DFT results

Task: estimate the r2SCAN meta-GGA result for La2CuAg in Pmn21.
Answer: σ_abs/V for a small spherical nanoparticle in water at λ = 400–700 nm 26 μm²/μm³ and σ_abs/V for a small spherical nanoparticle in water at λ = 700–1350 nm 4.5 μm²/μm³

Q: What does r2SCAN meta-GGA give for Zr2AuZn2 in C2/m?
A: The σ_abs/V for a small spherical nanoparticle in water at λ = 400–700 nm is 17 μm²/μm³ and the σ_abs/V for a small spherical nanoparticle in water at λ = 700–1350 nm is 5.2 μm²/μm³.